Calculated properties

Zr2Zn3 (100) (space group #127), 6.5 Å film | HSE06 (remark: doubtful: it includes the strain energy of another functional's geometry) | surface energy γ: 1.80 J m-2
LiCNS (010) (space group #62), 3.6 Å film | PBEsol | surface energy γ: 0.09 J m-2
LaGaSe2 (110) (space group #26), 10.2 Å film | MS0 (remark: doubtful: it includes the strain energy of another functional's geometry) | surface energy γ: 0.64 J m-2
LuHOSe (space group P21/m), (100) surface, 10.1 Å film | HSE06 | surface energy γ: 0.47 J m-2
rock-salt YS (space group Fm-3m), (001) surface, 16.4 Å film | HSE06 (remark: doubtful: it includes the strain energy of another functional's geometry) | surface energy γ: 0.58 J m-2
RuAl2 (101) (space group #139), 5.9 Å film | MACE-MPA-0+D3(BJ) (machine-learned potential) | surface energy γ: 2.51 J m-2
Y2Sc4Sn3O2 (101) (space group #139), 8.5 Å film | MACE-MPA-0 (machine-learned potential) | surface energy γ: 1.02 J m-2
CaMg4Au2 (001) (space group #136), 11.1 Å film | r2SCAN+SOC (remark: doubtful: it includes the strain energy of another functional's geometry) | surface energy γ: 0.94 J m-2